{"formula": "SrMg2Ag2", "sg": "No. 139", "xc": "r2SCAN meta-GGA", "mean Sr Bader volume [Å^3]": 21.3, "mean Mg Bader volume [Å^3]": 10.0, "mean Ag Bader volume [Å^3]": 41.5}
{"formula": "C12H8CdN8", "sg": "No. 15", "xc": "r2SCAN+rVV10", "mean Cd Bader volume [Å^3]": 15.7, "mean C Bader volume [Å^3]": 9.7, "mean N Bader volume [Å^3]": 14.1, "mean H Bader volume [Å^3]": 6.0}
{"formula": "NdCrGe3", "sg": "No. 194", "xc": "r2SCAN meta-GGA", "mean Nd Bader volume [Å^3]": 19.6, "mean Cr Bader volume [Å^3]": 12.1, "mean Ge Bader volume [Å^3]": 21.6}
{"formula": "Sr3Au4Bi4", "sg": "No. 71", "xc": "r2SCAN+rVV10", "mean Sr Bader volume [Å^3]": 21.1, "mean Au Bader volume [Å^3]": 31.2, "mean Bi Bader volume [Å^3]": 32.8}
{"formula": "Eu2GeS4", "sg": "No. 11", "xc": "r2SCAN meta-GGA", "mean Eu Bader volume [Å^3]": 20.4, "mean Ge Bader volume [Å^3]": 12.1, "mean S Bader volume [Å^3]": 29.4}
{"formula": "C16H14O2S", "sg": "No. 2", "xc": "r2SCAN+rVV10", "mean C Bader volume [Å^3]": 10.6, "mean H Bader volume [Å^3]": 6.7, "mean O Bader volume [Å^3]": 16.1, "mean S Bader volume [Å^3]": 16.1}
{"formula": "CuNiV4O12", "sg": "No. 5", "xc": "r2SCAN+U", "mean Cu Bader volume [Å^3]": 9.2, "mean Ni Bader volume [Å^3]": 8.8, "mean V Bader volume [Å^3]": 7.4, "mean O Bader volume [Å^3]": 15.4}
{"formula": "CaP5", "sg": "No. 11", "xc": "r2SCAN meta-GGA", "mean Ca Bader volume [Å^3]": 13.9, "mean P Bader volume [Å^3]": 22.1}
{"formula": "AgHf2TeO8", "sg": "No. 65", "xc": "r2SCAN meta-GGA", "mean Ag Bader volume [Å^3]": 14.5, "mean Hf Bader volume [Å^3]": 10.3, "mean Te Bader volume [Å^3]": 8.2, "mean O Bader volume [Å^3]": 13.1}
{"formula": "Cs3Hg2PaSe6", "sg": "No. 12", "xc": "r2SCAN+rVV10", "mean Cs Bader volume [Å^3]": 37.6, "mean Hg Bader volume [Å^3]": 27.7, "mean Pa Bader volume [Å^3]": 20.4, "mean Se Bader volume [Å^3]": 36.2}
{"formula": "ScMoB4", "sg": "No. 191", "xc": "r2SCAN meta-GGA", "mean Sc Bader volume [Å^3]": 9.2, "mean Mo Bader volume [Å^3]": 11.8, "mean B Bader volume [Å^3]": 8.6}
{"formula": "RuTa2O7F", "sg": "No. 65", "xc": "r2SCAN meta-GGA", "mean Ru Bader volume [Å^3]": 10.1, "mean Ta Bader volume [Å^3]": 8.6, "mean O Bader volume [Å^3]": 12.8, "mean F Bader volume [Å^3]": 12.2}
{"formula": "La7YAl8O24", "sg": "Pm-3m", "xc": "r2SCAN meta-GGA", "mean La Bader volume [Å^3]": 16.5, "mean Y Bader volume [Å^3]": 12.7, "mean Al Bader volume [Å^3]": 3.0, "mean O Bader volume [Å^3]": 11.6}
{"formula": "Ag2InSn", "sg": "No. 123", "xc": "r2SCAN meta-GGA", "mean Ag Bader volume [Å^3]": 20.0, "mean In Bader volume [Å^3]": 20.9, "mean Sn Bader volume [Å^3]": 23.4}
{"formula": "Sc5Ni2Te", "sg": "I4/mcm", "xc": "r2SCAN meta-GGA", "mean Sc Bader volume [Å^3]": 13.9, "mean Ni Bader volume [Å^3]": 25.9, "mean Te Bader volume [Å^3]": 37.8}
{"formula": "C20H12ClNO4S", "sg": "P-1", "xc": "r2SCAN+rVV10", "mean C Bader volume [Å^3]": 9.5, "mean H Bader volume [Å^3]": 6.2, "mean O Bader volume [Å^3]": 16.8, "mean N Bader volume [Å^3]": 11.3, "mean S Bader volume [Å^3]": 23.8, "mean Cl Bader volume [Å^3]": 29.7}
{"formula": "NiIrGe", "sg": "No. 62", "xc": "r2SCAN meta-GGA", "mean Ni Bader volume [Å^3]": 10.5, "mean Ir Bader volume [Å^3]": 17.3, "mean Ge Bader volume [Å^3]": 11.3}
{"formula": "HfCu5Al7", "sg": "No. 44", "xc": "r2SCAN meta-GGA", "mean Hf Bader volume [Å^3]": 16.3, "mean Cu Bader volume [Å^3]": 17.5, "mean Al Bader volume [Å^3]": 11.2}
{"formula": "TaRh2Zn", "sg": "No. 139", "xc": "r2SCAN meta-GGA", "mean Ta Bader volume [Å^3]": 12.7, "mean Rh Bader volume [Å^3]": 17.0, "mean Zn Bader volume [Å^3]": 11.3}
{"formula": "MnNiGa2", "sg": "No. 123", "xc": "r2SCAN meta-GGA", "mean Mn Bader volume [Å^3]": 12.5, "mean Ni Bader volume [Å^3]": 12.2, "mean Ga Bader volume [Å^3]": 13.5}
{"formula": "Hf2CuAs3", "sg": "No. 115", "xc": "r2SCAN meta-GGA", "mean Hf Bader volume [Å^3]": 13.4, "mean Cu Bader volume [Å^3]": 14.1, "mean As Bader volume [Å^3]": 22.4}
{"formula": "HfCrCo", "sg": "Amm2", "xc": "r2SCAN meta-GGA", "mean Hf Bader volume [Å^3]": 14.5, "mean Cr Bader volume [Å^3]": 14.0, "mean Co Bader volume [Å^3]": 15.2}
{"formula": "La2YMgO", "sg": "No. 123", "xc": "r2SCAN+rVV10", "mean La Bader volume [Å^3]": 29.9, "mean Y Bader volume [Å^3]": 25.8, "mean Mg Bader volume [Å^3]": 27.8, "mean O Bader volume [Å^3]": 13.0}
{"formula": "Ag2MoO4", "sg": "Fd-3m", "xc": "r2SCAN meta-GGA", "mean Ag Bader volume [Å^3]": 17.0, "mean Mo Bader volume [Å^3]": 11.2, "mean O Bader volume [Å^3]": 13.8}